Simulation summary

Within r²SCAN, tetragonal Ga3InCu4La2 (P-4m2, #115) is found to have a magnitude of the In quadrupole coupling constant of 165 MHz and a highest In NQR frequency of 27.6 MHz.
triclinic K3Sb4O13B (P-1, #2) was studied in r²SCAN shifted to the HSE06 gap, where its long-wavelength limit of the optical refractive index n∞ equals 1.74, its high-frequency dielectric constant equals 3.01, its real refractive index (589 nm) equals 1.76, its long-wavelength Δn equals 0.018, its Δn(589 nm) equals 0.019 and its Abbe no. equals 42.
Within r²SCAN+rVV10, orthorhombic AgTlCs2Br4 (Cmcm, #63) is found to have a Cs 5p orbital occupancy per atom of 6.0, a barycentre of the filled part of the Cs 5p band referenced to the valence band edge Ev of -6.91 eV, a Tl 6s orbital occupancy per atom of 1.9, a barycentre of the filled part of the Tl 6s band referenced to the valence band edge Ev of -3.97 eV, a Tl 6p orbital occupancy per atom of 0.9 and an Ag 4d orbital occupancy per atom of 9.9.
orthorhombic MoUC2 (Pnma, #62) was studied in r²SCAN, where its elastic modulus c44 equals 144 GPa, its elastic modulus c55 equals 167 GPa and its elastic modulus c66 equals 144 GPa.